DFT results

crystal; symmetry; system; theory; result
NiPtSe2Br2; P-3m1; temperature: 300; r²SCAN+rVV10; "share of the heat-carrying phonons' scattering that is by four-phonon collisions at 300 K by the Boltzmann equation in r2SCAN 8.1 %; free path beyond which half of the heat is carried at 300 K by the Boltzmann equation in r2SCAN 65.7 nm"
penroseite (nickel diselenide); -; temperature: 300; r2SCAN meta-GGA; "share of the heat-carrying phonons' scattering that is by four-phonon collisions at 300 K by the Boltzmann equation in r2SCAN 11.4 %; free path beyond which half of the heat is carried at 300 K by the Boltzmann equation in r2SCAN 22.0 nm"
magnesium cobaltite (MgCo₂O₄); #91; temperature: 300; r2SCAN meta-GGA; "share of the heat-carrying phonons' scattering that is by four-phonon collisions at 300 K by the Boltzmann equation in r2SCAN 3.5 %; free path beyond which half of the heat is carried at 300 K by the Boltzmann equation in r2SCAN 140.5 nm"
Sb₆Te₂Se; #164; temperature: 300; r²SCAN+rVV10; "share of the heat-carrying phonons' scattering that is by four-phonon collisions at 300 K by the Boltzmann equation in r2SCAN 21.7 %; free path beyond which half of the heat is carried at 300 K by the Boltzmann equation in r2SCAN 39.2 nm"
Tl2SrSb4Si4O20; P-31m; temperature: 300; r²SCAN+rVV10; "share of the heat-carrying phonons' scattering that is by four-phonon collisions at 300 K by the Boltzmann equation in r2SCAN 9.0 %; free path beyond which half of the heat is carried at 300 K by the Boltzmann equation in r2SCAN 17.5 nm"
NiPtS₂Cl₂; #164; temperature: 300; r²SCAN+rVV10; "share of the heat-carrying phonons' scattering that is by four-phonon collisions at 300 K by the Boltzmann equation in r2SCAN 7.1 %; free path beyond which half of the heat is carried at 300 K by the Boltzmann equation in r2SCAN 97.0 nm"
SrLaFe₉Pt₃InSb₃₆; #143; temperature: 300; r2SCAN meta-GGA; "share of the heat-carrying phonons' scattering that is by four-phonon collisions at 300 K by the Boltzmann equation in r2SCAN 18.0 %; free path beyond which half of the heat is carried at 300 K by the Boltzmann equation in r2SCAN 20.7 nm"
K₄CdGa₁₂Sb₆P₄; #217; temperature: 300; r2SCAN meta-GGA; share of the heat-carrying phonons' scattering that is by four-phonon collisions at 300 K by the Boltzmann equation in r2SCAN 11.1 %
sodium nickel silicide (Na₆Ni₃Si₃₄); #166; temperature: 300; r2SCAN meta-GGA; "share of the heat-carrying phonons' scattering that is by four-phonon collisions at 300 K by the Boltzmann equation in r2SCAN 14.6 %; free path beyond which half of the heat is carried at 300 K by the Boltzmann equation in r2SCAN 91.7 nm"
magnesium iridium technetium oxide (Mg₂IrTcO₆); #14; temperature: 300; r2SCAN meta-GGA; "share of the heat-carrying phonons' scattering that is by four-phonon collisions at 300 K by the Boltzmann equation in r2SCAN 15.3 %; free path beyond which half of the heat is carried at 300 K by the Boltzmann equation in r2SCAN 14.3 nm"
Tl2MgNiAl10F36; P-1; temperature: 300; r2SCAN meta-GGA; "share of the heat-carrying phonons' scattering that is by four-phonon collisions at 300 K by the Boltzmann equation in r2SCAN 9.8 %; free path beyond which half of the heat is carried at 300 K by the Boltzmann equation in r2SCAN 2.7 nm"
copper beryllium tin telluride (Cu₂Be₉SnTe₁₂); #111; temperature: 300; r2SCAN meta-GGA; "share of the heat-carrying phonons' scattering that is by four-phonon collisions at 300 K by the Boltzmann equation in r2SCAN 13.0 %; free path beyond which half of the heat is carried at 300 K by the Boltzmann equation in r2SCAN 67.4 nm"
Y-Ta-Ru-Sn compound YTaRu₄Sn₂; #123; temperature: 300; r2SCAN meta-GGA; "share of the heat-carrying phonons' scattering that is by four-phonon collisions at 300 K by the Boltzmann equation in r2SCAN 7.0 %; free path beyond which half of the heat is carried at 300 K by the Boltzmann equation in r2SCAN 26.4 nm; rise in the lattice thermal conductivity in r2SCAN at 300 K with one isotope of each element 12.2 %"
cesium nickel tungsten oxide (Cs₂Ni₂W₃O₁₂); #198; temperature: 300; r2SCAN meta-GGA; "share of the heat-carrying phonons' scattering that is by four-phonon collisions at 300 K by the Boltzmann equation in r2SCAN 22.0 %; free path beyond which half of the heat is carried at 300 K by the Boltzmann equation in r2SCAN 22.1 nm"
NiPdO3; R-3; temperature: 300; r2SCAN meta-GGA; "share of the heat-carrying phonons' scattering that is by four-phonon collisions at 300 K by the Boltzmann equation in r2SCAN 2.9 %; free path beyond which half of the heat is carried at 300 K by the Boltzmann equation in r2SCAN 100.1 nm; rise in the lattice thermal conductivity in r2SCAN at 300 K with one isotope of each element 3.0 %"
magnesium vanadium oxide (Mg₂VO₃); #139; temperature: 300; r2SCAN meta-GGA; "share of the heat-carrying phonons' scattering that is by four-phonon collisions at 300 K by the Boltzmann equation in r2SCAN 8.4 %; free path beyond which half of the heat is carried at 300 K by the Boltzmann equation in r2SCAN 32.4 nm; rise in the lattice thermal conductivity in r2SCAN at 300 K with one isotope of each element 4.0 %"
gadolinium yttrium copper oxide (GdYCu₂O₄); #164; temperature: 300; r2SCAN meta-GGA; "share of the heat-carrying phonons' scattering that is by four-phonon collisions at 300 K by the Boltzmann equation in r2SCAN 12.8 %; free path beyond which half of the heat is carried at 300 K by the Boltzmann equation in r2SCAN 149.1 nm"
AgAl(AsO4)F; Pnna; temperature: 300; r²SCAN+rVV10; "share of the heat-carrying phonons' scattering that is by four-phonon collisions at 300 K by the Boltzmann equation in r2SCAN 16.4 %; free path beyond which half of the heat is carried at 300 K by the Boltzmann equation in r2SCAN 1.4 nm"
α-nickel sulphide; -; temperature: 300; r2SCAN meta-GGA; "share of the heat-carrying phonons' scattering that is by four-phonon collisions at 300 K by the Boltzmann equation in r2SCAN 7.0 %; free path beyond which half of the heat is carried at 300 K by the Boltzmann equation in r2SCAN 12.0 nm"
CuCdMnPtO6; Pmmm; temperature: 300; r²SCAN+rVV10; "share of the heat-carrying phonons' scattering that is by four-phonon collisions at 300 K by the Boltzmann equation in r2SCAN 6.1 %; free path beyond which half of the heat is carried at 300 K by the Boltzmann equation in r2SCAN 68.5 nm"
ytterbium beryllium phosphide (YbBe₂P₂); #164; temperature: 300, grain: 50; r²SCAN+rVV10; "share of the heat-carrying phonons' scattering that is by four-phonon collisions at 300 K by the Boltzmann equation in r2SCAN 5.5 %; free path beyond which half of the heat is carried at 300 K by the Boltzmann equation in r2SCAN 109.0 nm; share of the lattice thermal conductivity in r2SCAN with dispersion forces at 300 K that is left in grains of 50 nm 41 %"
GdB3O6; C2/c; temperature: 300; r2SCAN meta-GGA; "share of the heat-carrying phonons' scattering that is by four-phonon collisions at 300 K by the Boltzmann equation in r2SCAN 11.8 %; free path beyond which half of the heat is carried at 300 K by the Boltzmann equation in r2SCAN 4.4 nm"
GdYH₂O₂; #115; temperature: 300; r2SCAN meta-GGA; "share of the heat-carrying phonons' scattering that is by four-phonon collisions at 300 K by the Boltzmann equation in r2SCAN 3.8 %; free path beyond which half of the heat is carried at 300 K by the Boltzmann equation in r2SCAN 184.1 nm"
delafossite CuFeO2; R-3m; temperature: 300; r²SCAN+rVV10; "share of the heat-carrying phonons' scattering that is by four-phonon collisions at 300 K by the Boltzmann equation in r2SCAN 13.3 %; free path beyond which half of the heat is carried at 300 K by the Boltzmann equation in r2SCAN 77.5 nm"
vanadium(II) oxide (VO); #194; temperature: 300; r2SCAN meta-GGA; "share of the heat-carrying phonons' scattering that is by four-phonon collisions at 300 K by the Boltzmann equation in r2SCAN 3.7 %; free path beyond which half of the heat is carried at 300 K by the Boltzmann equation in r2SCAN 115.6 nm"
CuSi₂O₅; #62; temperature: 300; r2SCAN meta-GGA; "share of the heat-carrying phonons' scattering that is by four-phonon collisions at 300 K by the Boltzmann equation in r2SCAN 20.3 %; free path beyond which half of the heat is carried at 300 K by the Boltzmann equation in r2SCAN 11.2 nm"
hafnium pentatelluride (HfTe₅); #63; temperature: 300; r²SCAN+rVV10; "share of the heat-carrying phonons' scattering that is by four-phonon collisions at 300 K by the Boltzmann equation in r2SCAN 9.8 %; free path beyond which half of the heat is carried at 300 K by the Boltzmann equation in r2SCAN 19.8 nm"
copper platinum oxide (CuPtO₂); #53; temperature: 300; r²SCAN+rVV10; "share of the heat-carrying phonons' scattering that is by four-phonon collisions at 300 K by the Boltzmann equation in r2SCAN 14.2 %; free path beyond which half of the heat is carried at 300 K by the Boltzmann equation in r2SCAN 186.3 nm"
Mg3VS4; I4/mmm; temperature: 300; r²SCAN+rVV10; "share of the heat-carrying phonons' scattering that is by four-phonon collisions at 300 K by the Boltzmann equation in r2SCAN 12.8 %; free path beyond which half of the heat is carried at 300 K by the Boltzmann equation in r2SCAN 82.0 nm"
Sr₂La₂Ge₂O₉; #14; temperature: 300; r2SCAN meta-GGA; "share of the heat-carrying phonons' scattering that is by four-phonon collisions at 300 K by the Boltzmann equation in r2SCAN 13.0 %; free path beyond which half of the heat is carried at 300 K by the Boltzmann equation in r2SCAN 32.4 nm"
RbIrTaO6; Imm2; temperature: 300; r2SCAN meta-GGA; "share of the heat-carrying phonons' scattering that is by four-phonon collisions at 300 K by the Boltzmann equation in r2SCAN 13.0 %; free path beyond which half of the heat is carried at 300 K by the Boltzmann equation in r2SCAN 3.5 nm"
beryllium manganese telluride (Be₂MnTe₃); #44; temperature: 300; r²SCAN+rVV10; "share of the heat-carrying phonons' scattering that is by four-phonon collisions at 300 K by the Boltzmann equation in r2SCAN 10.8 %; free path beyond which half of the heat is carried at 300 K by the Boltzmann equation in r2SCAN 137.1 nm"